First-principles data

With DFT (r2SCAN), we obtain for Sc₁₂MgCo₅ (Immm) a field gradient Vzz (Mg) of -0.89 ×10²¹ V/m², a field gradient's asymmetry (Mg) of 0.51, a quadrupole coupling size (Mg) of 4.28 MHz and a highest NQR line (Mg) of 1.23 MHz.